compound	space group	case	functional	volume per atom [Å3/atom]
CdGeI$_{4}$	Pm	-	PBE+D3(BJ)	35.4
Ni$_{2}$O$_{6}$PtTe	R3	-0.8% strain applied along the [11$\bar{2}$0] axis	GGA-PBE	11.5